DFT results

| Formula | Symmetry | System | Functional | Result | experiment |
|---|---|---|---|---|---|
| Na$_2$CuV$_2$O$_4$F$_6$·2H$_2$O | P2$_1$/c | - | r2SCAN+U | net spin moment 0.05 μ_B/atom | - |
| Ge$_2$IrRhSr | P4/nmm | - | r²SCAN | hyperbolic bandwidth 0.00 eV; absorptive part ε$_2$ of the interband dielectric function averaged from 800 to 2500 nm 44 | - |
| Al$_3$PdSr | Cmcm | - | r²SCAN | enthalpy of formation -0.57 eV per atom | - |
| Ir$_2$PtZn$_6$ | P6/mmm | - | r²SCAN | PDOS(E$_F$) of iridium 5d orbitals per eV per atom of Ir 0.56; PDOS(E$_F$) of platinum 5d orbitals per eV per atom of Pt 0.20; PDOS(E$_F$) of zinc 3d orbitals per eV per atom of Zn 0.007 | - |
| IrRhTi$_2$ | Fm$\bar{3}$m | Mössbauer hyperfine parameters of 193Ir | r²SCAN | δ$_{IS}$ (Ir, rel. to Ir metal) 1.94 mm/s | - |
| Li6Gd2UN6 | P-31m | - | r²SCAN | 5f orbital population per U atom (occupied states) 2.7; centroid of the occupied U 5f PDOS (E$_{VBM}$ = 0) -1.39 eV; 2p orbital population per N atom (occupied states) 4.2; centroid of the occupied N 2p PDOS (E$_{VBM}$ = 0) -1.81 eV | - |
| Au$_4$ScV | P4/mmm | - | r²SCAN | logarithmic volume derivative of the magnetic moment 0.90; bulk modulus B 135 GPa | - |
| Cr$_2$GeTe$_6$ | P$\bar{3}$1m | - | r2SCAN + SOC | MAE density -0.65 MJ/m³; magneto-crystalline anisotropy energy E$_{MCA}$ -0.48 meV per magnetic atom | - |
| CsFe(CO3)2 | R-3 | - | r2SCAN+U shifted to the HSE06 gap | zero-frequency electronic refractive index 1.74; electronic part of the relative permittivity (ε$_{el}$) 3.02; refractive index at 589 nm 1.79; long-wavelength Δn 0.201; birefringence at 589 nm 0.228; Abbe number (ν$_d$) 18 | - |
| La$_3$Pt$_3$Si$_7$ | Amm2 | - | r²SCAN | real dielectric function ε$_1$(633 nm) 1.3; ε″(633 nm) 20 | - |
| CaPdZn$_4$ | F$\bar{4}$3m | - | r²SCAN | compression modulus 90 GPa | - |
| MnO$_6$Sr$_2$U | P2$_1$/c | - | r2SCAN+U | average QTAIM atomic volume of Sr 16.6 Å3; average QTAIM atomic volume of Mn 9.7 Å3; average QTAIM atomic volume of U 13.9 Å3; average QTAIM atomic volume of O 14.3 Å3 | - |
| C$_8$H$_{18}$N$_2$O$_4$ | P$\bar{1}$ | - | r2SCAN+rVV10 shifted to the HSE06 gap | zero-frequency electronic refractive index 1.58; electronic part of the relative permittivity (ε$_{el}$) 2.49; refractive index at 589 nm 1.59; long-wavelength Δn 0.117; birefringence at 589 nm 0.124; Abbe number (ν$_d$) 69 | - |
| Br$_8$ClPa$_2$ | C2/m | - | r2SCAN+rVV10 | centroid of the occupied Cl 3p PDOS (E$_{VBM}$ = 0) -4.18 eV | - |
| NiP2 | Pnnm | - | r²SCAN | modulus of rigidity 101 GPa; Young's modulus 249 GPa; Poisson's coefficient ν 0.23; theoretical density 4.87 g/cm³; bulk modulus B 153 GPa; universal elastic anisotropy index 0.90 | NiP2 (C2/c): density 4.62 g/cm³ |
| Mg$_3$MnSe$_4$ | P$\bar{4}$3m | - | r2SCAN+rVV10 | enthalpy of formation -1.30 eV per atom | - |